scalar-relativistic PBE0 gives an isolated P⁰–Nb⁰ atom pair (lowest state found, impact parameter b = 0, vs. Ecm) (remark: not checked against measurements) a distance of closest approach (at 1 eV) of 1.685 Å, a distance of closest approach (at 3 eV) of 1.626 Å, a distance of closest approach (at 10 eV) of 1.487 Å, a distance of closest approach (at 30 eV) of 1.281 Å, a distance of closest approach (at 100 eV) of 1.021 Å and a distance of closest approach (at 300 eV) of 0.771 Å.
scalar-relativistic Hartree-Fock predicts that an isolated Be⁰–Ru⁰ atom pair (lowest state found, impact parameter b = 0, vs. Ecm) (remark: not checked against measurements) has a distance of closest approach (at 1 eV) of 1.761 Å, a distance of closest approach (at 3 eV) of 1.511 Å, a distance of closest approach (at 10 eV) of 1.256 Å, a distance of closest approach (at 30 eV) of 1.010 Å, a distance of closest approach (at 100 eV) of 0.759 Å and a distance of closest approach (at 300 eV) of 0.545 Å.
scalar-relativistic ωB97M-V predicts that an isolated Cl⁰–Ag⁰ atom pair (lowest state found, impact parameter b = 0, vs. Ecm) (remark: not checked against measurements) has a distance of closest approach (at 1 eV) of 1.731 Å, a distance of closest approach (at 3 eV) of 1.659 Å, a distance of closest approach (at 10 eV) of 1.502 Å, a distance of closest approach (at 30 eV) of 1.288 Å, a distance of closest approach (at 100 eV) of 1.022 Å and a distance of closest approach (at 300 eV) of 0.800 Å.
scalar-relativistic r2SCAN predicts that an isolated Cl⁰–Kr⁰ atom pair (lowest state found, impact parameter b = 0, vs. Ecm) (remark: not checked against measurements) has a distance of closest approach (at 1 eV) of 2.233 Å, a distance of closest approach (at 3 eV) of 1.985 Å, a distance of closest approach (at 10 eV) of 1.668 Å, a distance of closest approach (at 30 eV) of 1.358 Å, a distance of closest approach (at 100 eV) of 1.055 Å and a distance of closest approach (at 300 eV) of 0.779 Å.
scalar-relativistic LDA gives an isolated S⁰–As⁰ atom pair (lowest state found, impact parameter b = 0, vs. Ecm) (remark: not checked against measurements) a distance of closest approach (at 1000 eV) of 0.507 Å and a distance of closest approach (at 3000 eV) of 0.3349 Å.
scalar-relativistic MP2 gives an isolated C⁰–Ge⁰ atom pair (lowest state found, impact parameter b = 0, vs. Ecm) (remark: not checked against measurements) a distance of closest approach (at 1 eV) of 1.348 Å, a distance of closest approach (at 3 eV) of 1.291 Å, a distance of closest approach (at 10 eV) of 1.165 Å, a distance of closest approach (at 30 eV) of 0.986 Å, a distance of closest approach (at 100 eV) of 0.745 Å and a distance of closest approach (at 300 eV) of 0.545 Å.
scalar-relativistic LDA gives an isolated Cr⁰–Ge⁰ atom pair (lowest state found, impact parameter b = 0, vs. Ecm) (remark: not checked against measurements) a distance of closest approach (at 1 eV) of 1.710 Å, a distance of closest approach (at 3 eV) of 1.623 Å, a distance of closest approach (at 10 eV) of 1.452 Å, a distance of closest approach (at 30 eV) of 1.246 Å, a distance of closest approach (at 100 eV) of 0.993 Å and a distance of closest approach (at 300 eV) of 0.760 Å.
scalar-relativistic MP2 gives an isolated pair of neutral Ni and Tc atoms (lowest electronic state found, head-on collision, by centre-of-mass energy) (remark: not checked against measurements) a distance of closest approach (at 1000 eV) of 0.603 Å and a distance of closest approach (at 3000 eV) of 0.4268 Å.
scalar-relativistic PBE0 gives an isolated Cl⁰–Hg⁰ atom pair (lowest state found, impact parameter b = 0, vs. Ecm) (remark: not checked against measurements) a distance of closest approach (at 1000 eV) of 0.615 Å and a distance of closest approach (at 3000 eV) of 0.4307 Å.
scalar-relativistic LDA gives an isolated pair of neutral P and Sn atoms (lowest electronic state found, head-on collision, by centre-of-mass energy) (remark: not checked against measurements) a distance of closest approach (at 1 eV) of 1.730 Å, a distance of closest approach (at 3 eV) of 1.668 Å, a distance of closest approach (at 10 eV) of 1.523 Å, a distance of closest approach (at 30 eV) of 1.311 Å, a distance of closest approach (at 100 eV) of 1.031 Å and a distance of closest approach (at 300 eV) of 0.797 Å.
scalar-relativistic LDA gives an isolated Sb⁰–Hf⁰ atom pair (lowest state found, impact parameter b = 0, vs. Ecm) (remark: not checked against measurements) a distance of closest approach (at 300 eV) of 0.982 Å, a distance of closest approach (at 1000 eV) of 0.736 Å and a distance of closest approach (at 3000 eV) of 0.543 Å.
scalar-relativistic LDA gives an isolated Ga⁰–Te⁰ atom pair (lowest state found, impact parameter b = 0, vs. Ecm) (remark: not checked against measurements) a distance of closest approach (at 1 eV) of 1.809 Å, a distance of closest approach (at 3 eV) of 1.738 Å, a distance of closest approach (at 10 eV) of 1.587 Å, a distance of closest approach (at 30 eV) of 1.377 Å, a distance of closest approach (at 100 eV) of 1.114 Å and a distance of closest approach (at 300 eV) of 0.886 Å.